DFT results

InGe2SbS5, atomically thin sheet, in-plane εxx = εyy = +2.4%
functional: GLLB-SC
remark: doubtful
hole effective mass mh* harmonically averaged over directions: 0.825 m0

Zr2SrBaO6 [#160]
functional: PBE
remark: doubtful
hole effective mass mh* harmonically averaged over directions: 1.303 m0

AlGaPSb [#25]
functional: PW91
remark: doubtful: the gap is so narrow that the bands may be inverted
hole effective mass mh* harmonically averaged over directions: 0.135 m0

alpha-cadmium diphosphide
functional: PBE+D3(BJ)
hole effective mass mh* harmonically averaged over directions: 0.549 m0

Tl2Ge2Br3I3 [Cm]
functional: PBE+D3(BJ)
hole effective mass mh* harmonically averaged over directions: 0.074 m0

alpha-mercury(II) sulfide, -0.75% (10-10) biaxial strain
functional: PBE+D3(BJ)
remark: doubtful
hole effective mass mh* harmonically averaged over directions: 1.178 m0

In2GeSiO7 [#8], +2% (010) biaxial strain
functional: PBEsol
remark: doubtful
hole effective mass mh* harmonically averaged over directions: 2.400 m0

SnGe3Si2N8 [#6], +6.75% shear deformation between [001] and [010]
functional: PBEsol
remark: doubtful
hole effective mass mh* harmonically averaged over directions: 1.851 m0